DFT results

- TaW2MoTe8 (space group Pmm2): rev-vdW-DF2 density of electronic states g(E) within roughly 0.4 eV on either side of the Fermi level 0.415 states/eV per atom
- tetragonal Pt₃Fe (space group P4/mmm), +1.2% (001) biaxial strain: PW91 density of electronic states g(E) within roughly 0.4 eV on either side of the Fermi level 0.919 states/eV per atom, maximum spin magnetic moment on a single atom 3.348 μ_B; vs experiment: unstrained Pt3Fe (Cu3Au type, Pm-3m): ordered moment 3.3 μB (for Fe, 0 K, saturation moment)
- orthorhombic Co₂PtPd (space group Pmmm), ferromagnetic order: r²SCAN density of electronic states g(E) within roughly 0.4 eV on either side of the Fermi level 0.874 states/eV per atom, spin polarization near the Fermi level -65.42 %, maximum spin magnetic moment on a single atom 2.155 μ_B
- monoclinic Au₉HgSn₂ (space group C2), +3% (001) biaxial strain: r²SCAN density of electronic states g(E) within roughly 0.4 eV on either side of the Fermi level 0.284 states/eV per atom, strain energy per atom 6.266 meV/atom, mean in-plane stress σ∥ (positive = tensile) 1.387 GPa
- trigonal Hf₂WMo₃N₆ (space group P3m1): r²SCAN density of electronic states g(E) within roughly 0.4 eV on either side of the Fermi level 0.345 states/eV per atom
- hexagonal HfNi₆Ge₃Si₃ (space group P6̄m2), -1.5% (0001) biaxial strain: GGA-PBEsol density of electronic states g(E) within roughly 0.4 eV on either side of the Fermi level 0.570 states/eV per atom, strain energy per atom 6.786 meV/atom, mean in-plane stress σ∥ (positive = tensile) -5.477 GPa
- SrSiSb (space group R3), at 1.5 GPa: r²SCAN density of electronic states g(E) within roughly 0.4 eV on either side of the Fermi level 0.410 states/eV per atom
- Ag5Au3Sb4 (space group Pmm2), on the lattice of Ag5In3Sb4: GGA-PBEsol density of electronic states g(E) within roughly 0.4 eV on either side of the Fermi level 0.401 states/eV per atom
- hexagonal NbPI (space group P6̄m2): LAK density of electronic states g(E) within roughly 0.4 eV on either side of the Fermi level 0.550 states/eV per atom
- monoclinic InGaTeSe (space group P2/m), under 1 GPa: WC density of electronic states g(E) within roughly 0.4 eV on either side of the Fermi level 0.375 states/eV per atom
- monoclinic SnSiGe₈C₂ (space group Cm), +0.8% (010) biaxial strain: GGA-PBE density of electronic states g(E) within roughly 0.4 eV on either side of the Fermi level 0.101 states/eV per atom
- TaS2, sheet: GGA-PBE density of electronic states g(E) within roughly 0.4 eV on either side of the Fermi level 0.429 states/eV per atom
- monoclinic Ge₃Si₂C (space group Cm), [001]–[010] shear strain: +1.5%: GGA-PBEsol (remark: doubtful: the cell's symmetry or starting geometry may have kept it from a lower structure) density of electronic states g(E) within roughly 0.4 eV on either side of the Fermi level 0.110 states/eV per atom, strain energy per atom 0.574 meV/atom
- Hf5Ge3 (space group P63/mcm), -0.5% biaxial strain in the (10-10) plane: r²SCAN density of electronic states g(E) within roughly 0.4 eV on either side of the Fermi level 0.444 states/eV per atom, strain energy per atom 0.918 meV/atom, mean in-plane stress σ∥ (positive = tensile) -1.458 GPa
- orthorhombic TiV₃O₈ (space group Pmmm): GGA-PBEsol density of electronic states g(E) within roughly 0.4 eV on either side of the Fermi level 0.497 states/eV per atom, spin polarization near the Fermi level 80.83 %, maximum spin magnetic moment on a single atom 1.050 μ_B
- monoclinic Mo₃W₅N₈ (space group Cm): LDA density of electronic states g(E) within roughly 0.4 eV on either side of the Fermi level 0.391 states/eV per atom
- orthorhombic TiPtSi (space group Pnma), lattice fixed to that of ZrPtSi: GGA-PBEsol density of electronic states g(E) within roughly 0.4 eV on either side of the Fermi level 0.536 states/eV per atom, G_VRH 75.18 GPa, polycrystalline Young's modulus (Hill) 188.4 GPa
- monoclinic CoAuTe₄ (space group P2₁/c): GGA-PBE density of electronic states g(E) within roughly 0.4 eV on either side of the Fermi level 0.507 states/eV per atom
- orthorhombic Fe₂AsSb (space group Amm2), +3% (001) biaxial strain: GGA-PBEsol density of electronic states g(E) within roughly 0.4 eV on either side of the Fermi level 1.029 states/eV per atom, spin polarization near the Fermi level -40.17 %, maximum spin magnetic moment on a single atom 1.475 μ_B, strain energy per atom 17.98 meV/atom, mean in-plane stress σ∥ (positive = tensile) 6.229 GPa
- Ni2PAs (space group Amm2), Amm2 order with 50% unlike pairs: r²SCAN density of electronic states g(E) within roughly 0.4 eV on either side of the Fermi level 0.471 states/eV per atom
- TaNbAl6 (space group C2): r2SCAN+rVV10 density of electronic states g(E) within roughly 0.4 eV on either side of the Fermi level 0.133 states/eV per atom
- tetragonal Ta₃Nb₄Ru₇ (space group P4mm), +2.25% (001) biaxial strain: GGA-PBEsol density of electronic states g(E) within roughly 0.4 eV on either side of the Fermi level 1.033 states/eV per atom
- monoclinic HfZrNb₂O₈ (space group P2/m), uniaxial strain ∥ [001]: +1.6%: PW91 (remark: doubtful) density of electronic states g(E) within roughly 0.4 eV on either side of the Fermi level 0.634 states/eV per atom
- C5Si7 (space group P3m1): r2SCAN+D3(BJ) density of electronic states g(E) within roughly 0.4 eV on either side of the Fermi level 0.161 states/eV per atom
- Ti2Te3 (space group P-31c): GGA-PBEsol density of electronic states g(E) within roughly 0.4 eV on either side of the Fermi level 0.717 states/eV per atom
- rhombohedral ZnIn₂P₂Cl₂ (space group R3m): LDA density of electronic states g(E) within roughly 0.4 eV on either side of the Fermi level 0.283 states/eV per atom
- monoclinic HfVO₄ (space group P2₁/c): WC (remark: doubtful: the average over energy may be far from the value at the Fermi level itself, and can even change the other way) density of electronic states g(E) within roughly 0.4 eV on either side of the Fermi level 0.411 states/eV per atom
- trigonal Ga₃B₃N₄P₂ (space group P3m1), under 6 GPa: rev-vdW-DF2 density of electronic states g(E) within roughly 0.4 eV on either side of the Fermi level 0.274 states/eV per atom
- tetragonal Be₁₂Zr (space group I4/mmm): LDA density of electronic states g(E) within roughly 0.4 eV on either side of the Fermi level 0.190 states/eV per atom
- trigonal In₂PI (space group P3m1): LDA density of electronic states g(E) within roughly 0.4 eV on either side of the Fermi level 0.213 states/eV per atom
- rhombohedral RuCu₄Al₁₀ (space group R3̄m), +2.4% (0001) biaxial strain, out-of-plane dimension fixed: GGA-PBE density of electronic states g(E) within roughly 0.4 eV on either side of the Fermi level 0.350 states/eV per atom
- hexagonal BaZrNi₁₀ (space group P6/mmm): GGA-PBEsol density of electronic states g(E) within roughly 0.4 eV on either side of the Fermi level 1.203 states/eV per atom, spin polarization near the Fermi level -33.67 %, maximum spin magnetic moment on a single atom 0.364 μ_B